Computed values

Pt2NiGe (#69), crystal structure from r²SCAN, cell edges a, b, c in order of increasing length / r2SCAN + Boltzmann transport with a constant mean free path (remark: this method missed its lab check; the mean Hall coefficient's sign depends on the scattering that is assumed; the bands' parts of the mean Hall coefficient nearly cancel, so unequal scattering could change even its sign) / low-field ordinary Hall constant at 295 K for a field applied along the a direction (positive if hole-like): 9.22 ×10⁻¹⁰ m³/C / ordinary Hall effect (OHE) coefficient in a weak b-axis magnetic field at 295 K (negative for electrons): 3.79 ×10⁻¹⁰ m³/C / initial slope dρ_H/dB of the ordinary Hall resistivity at 295 K for B ∥ c (negative if electron-like): 2.52 ×10⁻¹⁰ m³/C / ordinary ⟨RH⟩ (295 K, B → 0, orientation average): 5.18 ×10⁻¹⁰ m³/C